DFT results

| Crystal | Symmetry | Functional | Remark | Bulk modulus [GPa] | measured |
|---|---|---|---|---|---|
| CaZrSiGeO7 | P1 | rigid-ion Morse (force field) | - | 155 | - |
| tetragonal Pd9ZnBi2 | P4/mmm, No. 123 | DFT-PBEsol | - | 164 | - |
| RbKC2 | Pnma | PET-MAD-S 1.6 (machine-learned potential) | - | 21 | - |
| BaSb2O6 | P-31m | DFT-PBEsol | - | 94 | - |
| MgSeO4 | I-4 | MACE-MPA-0 (machine-learned potential) | - | 14 | - |
| tetragonal AgCd2AlS4 | I-42m, No. 121 | DFT-r2SCAN | - | 65 | - |
| monoclinic Mg3S2Te | Cm, No. 8 | PET-MAD-S 1.6 (machine-learned potential) | - | 49 | - |
| rhombohedral ZrV3C4 | R-3m, No. 166 | DFT-PBEsol | - | 296 | - |
| triclinic ordered Pd5Se0.5S0.5 | P-1, No. 2 | DFT-r2SCAN | - | 155 | - |
| MgZnHg4Se6 | Cm | N12 | - | 48 | - |
| ScInGaCrO6 | R3 | PET-OMat-S (machine-learned potential) | - | 175 | - |
| tetragonal In4SnTe5 | I4/mmm, No. 139 | PET-OMAD-S (machine-learned potential) | - | 44 | - |
| monoclinic BaZnP | C2/m, No. 12 | PET-MAD-S 1.6 (machine-learned potential) | - | 43 | - |
| cubic HfAuCuIn | F-43m, No. 216 | DFT-PBEsol | - | 143 | - |
| orthorhombic Ag6Ni2RhAu3 | Cmmm, No. 65 | DFT-r2SCAN | - | 135 | - |
| 3R-WSe2 | R3m | GFN1-xTB (tight binding) | doubtful: it relaxed to a cell whose proportions differ from the given one's by over 8% | 54 | WSe2 (P63/mmc): bulk modulus = 72 GPa |